Within rev-vdW-DF2, Ru(hfac)2(CO)2 adsorbed on Ru(0001) precovered with 3.8 NH per nm² (1.59 nm² cell, hfac: hexafluoroacetylacetonate) is found to have a nearest-neighbour distance from adsorbate Ru to surface Ru of 2.96 Å, a d(C_ads–Ru_surf), shortest of 2.04 Å, a d(O_ads–Ru_surf), shortest of 2.12 Å, a length of the longest Ru-C bond within the adsorbed species of 2.16 Å, a length of the longest C-O bond within the adsorbed species of 1.41 Å and a length of the longest Ru-O bond within the adsorbed species of 2.19 Å.